DFT results

Calculations on a single ruthenium adatom on Cu(100) whose surface layer is a quarter Ni with transition-state theory on r2SCAN+rVV10 (remark: not checked against measurements; the added element's arrangement is assumed) yield a jump rate per path along the easiest diffusion direction at 25 °C of 5.8e-08 s⁻¹, a jump rate per path along the easiest diffusion direction at 100 °C of 0.00057 s⁻¹, a jump rate per path along the easiest diffusion direction at 250 °C of 20 s⁻¹ and a jump rate per path along the easiest diffusion direction at 400 °C of 6800 s⁻¹. Calculations on a single Cu adatom on Ru(0001) with Au in a quarter of its top layer with transition-state theory on RPBE with r2SCAN+rVV10's prefactor (remark: not checked against measurements; the added element's arrangement is assumed) yield a jump rate per path along the easiest diffusion direction at 25 °C of 4.6e+06 s⁻¹, a jump rate per path along the easiest diffusion direction at 100 °C of 6.1e+07 s⁻¹, a jump rate per path along the easiest diffusion direction at 250 °C of 1.2e+09 s⁻¹ and a jump rate per path along the easiest diffusion direction at 400 °C of 6e+09 s⁻¹.